First-principles data

| Formula | Space group | System | Method | Remark | Formation energy [eV] |
|---|---|---|---|---|---|
| Ag5Cu3 | Cm | neutral Ag vacancy (site 2 of 4), 32-atom cell, Cu-rich | PET-OMAD-S (machine-learned potential) | - | 1.21 |
| TiAg3Zn12 | P4/mmm | neutral Ti-on-Zn antisite (site 5 of 5), 32-atom cell, from the pure elements | MACE-MPA-0 (machine-learned potential) | - | 0.00 |
| B2Mn6Si | Immm, #71 | neutral silicon vacancy (V(Si)) (12-fold site), pure-element reservoirs, 36-atom supercell | r2SCAN meta-GGA | doubtful: the cells may be in different spin or electronic states, so their differences needn't come from the stated change | -0.62 |
| Ba4SeTe3 | Cmmm, #65 | neutral tellurium vacancy (V(Te)) (site 2 of 2), pure-element reservoirs, 32-atom supercell | r²SCAN+D3(BJ) | doubtful | 4.58 |
| AgCa3S8Y3 | R-3m, #166 | neutral yttrium vacancy (V(Y)), pure-element reservoirs, 30-atom supercell | HSE06 hybrid DFT | - | 6.67 |
| AlNb8 | Fmmm, #69 | neutral aluminum vacancy (V(Al)), Al-rich limit, 36-atom supercell | HSE06 hybrid DFT | doubtful: it includes the strain energy of another functional's geometry | 3.96 |
| Ag3Au5In6Sn2 | Pmm2, #25 | neutral indium-on-silver antisite defect (In(Ag)) (site 3 of 3), pure-element reservoirs, 32-atom supercell | HSE06 hybrid DFT | doubtful: it includes the strain energy of another functional's geometry | 0.25 |
| CaScPt2Al | I-4m2 | neutral Al-on-Sc antisite, 25-atom cell, from the pure elements | SOGGA | doubtful: it includes the strain energy of another functional's geometry | 0.21 |
| In8S3Se3Te2 | - | neutral tellurium vacancy (V(Te)) (site 2 of 2) in a sheet, pure-element reservoirs, 32-atom supercell | GGA-PBEsol | - | 1.35 |
| Al2As3In | P1, #1 | neutral aluminum-on-indium antisite defect (Al(In)) (site 2 of 2), pure-element reservoirs, 24-atom supercell | r2SCAN meta-GGA | - | -0.56 |
| C8Nb3Ta5 | P4/mmm, #123 | neutral carbon vacancy (V(C)) (site 4 of 4), pure-element reservoirs, 32-atom supercell | HSE06 hybrid DFT | doubtful: it includes the strain energy of another functional's geometry | 0.64 |
| As4Ga8PSb3 | R3m, #160 | neutral gallium vacancy (V(Ga)) (site 7 of 8), pure-element reservoirs, 48-atom supercell | PET-OMat-S (machine-learned potential) | - | 3.14 |
| BaCuLaO4 | I4mm, #107 | neutral copper vacancy (V(Cu)), pure-element reservoirs, 35-atom supercell | SOGGA | doubtful: it includes the strain energy of another functional's geometry | 3.03 |
| ThCr2Si2-type As2BaRu2 | - | neutral ruthenium-on-arsenic antisite defect (Ru(As)), pure-element reservoirs, 25-atom supercell | GGA-PBEsol | - | 4.28 |
| Ge7Se3SnTe5 | Pm, #6 | neutral germanium vacancy (V(Ge)) (site 4 of 7), pure-element reservoirs, 32-atom supercell | vdW-DF-cx | doubtful: it includes the strain energy of another functional's geometry | 0.81 |
| La2Sb2Y | P4/mbm, #127 | neutral lanthanum vacancy (V(La)), pure-element reservoirs, 30-atom supercell | r2SCAN meta-GGA | - | 2.13 |
| N8TiZr7 | P4/mmm, #123 | neutral hydrogen interstitial (H(i)), pure-element reservoirs, 32-atom supercell | GGA-PBEsol | - | 1.37 |
| NTi2Zr | Cmmm, #65 | neutral titanium vacancy (V(Ti)), pure-element reservoirs, 36-atom supercell | HSE06 hybrid DFT | doubtful: it includes the strain energy of another functional's geometry | 4.22 |
| AlGe7Zr4 | C2, #5 | neutral aluminum-on-germanium antisite defect (Al(Ge)) (site 5 of 5), pure-element reservoirs, 48-atom supercell | r²SCAN+SOC | doubtful: it includes the strain energy of another functional's geometry | 0.15 |
| Cs2F5NaNbO | I4mm, #107 | neutral fluorine vacancy (V(F)) (next to 1 Na and 1 Nb), pure-element reservoirs, 30-atom supercell | GGA-PBEsol | - | 6.44 |
| Cs4Se9Sn3Sr | R3, #146 | neutral cesium vacancy (V(Cs)) (8-fold site), pure-element reservoirs, 34-atom supercell | WC | doubtful: it includes the strain energy of another functional's geometry | 3.90 |
| AuO | C2/c, #15 | neutral gold vacancy (V(Au)) (next to 4 O), O-rich limit, 32-atom supercell | HSE06 hybrid DFT | doubtful: it includes the strain energy of another functional's geometry | 2.46 |
| Nb7Ta | I4/mmm, #139 | neutral nitrogen interstitial (N(i)), Ta-rich limit, 32-atom supercell | PET-MAD-S 1.6 (machine-learned potential) | - | -2.69 |
| GaMg3Sn4Sr2 | P-4m2, #115 | neutral tin vacancy (V(Sn)) (site 3 of 3), pure-element reservoirs, 30-atom supercell | BEEF-vdW | doubtful: it includes the strain energy of another functional's geometry | 0.69 |